Simulation summary

[r2SCAN] AcPd4Au (Cmmm): bulk modulus = 131 GPa
[r²SCAN+rVV10] Pa2GeSe (I41/amd): bulk modulus = 120 GPa
[r2SCAN] Nb3Fe3Al2 (R-3m): bulk modulus = 162 GPa
[r2SCAN] KBa3TaO6 (R-3c): bulk modulus = 84 GPa
[r2SCAN] Ba2Al2GeO3 (R32): bulk modulus = 65 GPa
[r2SCAN] ZrTi7O16 (C2/m): bulk modulus = 195 GPa
[r2SCAN] HfZr2Ni2 (C2/m): bulk modulus = 130 GPa
[PBEsol] Mg3Pt6HgGa2 (I4/mmm): bulk modulus = 165 GPa
[r²SCAN+U+rVV10] Cu5CdSi8O20(OH)4 (P-1): bulk modulus = 76 GPa
[r²SCAN+rVV10] KOsF6 (R-3): bulk modulus = 26 GPa
[r2SCAN] Au4Ge3P5 (Pc): bulk modulus = 91 GPa
[r2SCAN] Li2Ca6YMg2Co4MnSi8O32 (P1): bulk modulus = 111 GPa